Simulation summary

With PET-OMAD-S (machine-learned potential), we obtain for trigonal AlBP2 in P3m1 an elastic stiffness c11 of 156.0 GPa, an elastic stiffness c12 of 49.80 GPa, an elastic stiffness c13 of 73.81 GPa, an elastic stiffness c33 of 241.2 GPa and an elastic stiffness c44 of -32.96 GPa.
Calculations on AuCu3-type Sn3Y in Pm-3m with DFT (PBEsol) yield an EPC constant λ of 0.978 and a mean free path le of conduction electrons at 300 K of 4.709 nm.